Computed values

PBEsol on r²SCAN+rVV10 geometries run on self-supporting (110)-cut sheet of tetragonal anatase (I41/amd) TiO2 made up of 8 layers of cations, pristine surface (remark: not checked against measurements; these methods wrongly put other TiO2 phases below rutile) finished: energy relative to the bulk rutile (P42/mnm) phase = 403.3 meV per cation, energy of the crystal that it was cut from relative to the bulk rutile (P42/mnm) phase = -63.4 meV per cation